Calculated properties

Crystal & Space group & Case & Method & Cell volume per atom [Å³/atom] \\
\hline
Sr3AlO & Pm-3m & - & HSE06 & 28 \\
rhombohedral ordered Mg0.4Hg0.2Zn0.4O & R3m & at 6 GPa & r²SCAN+D3(BJ) & 12 \\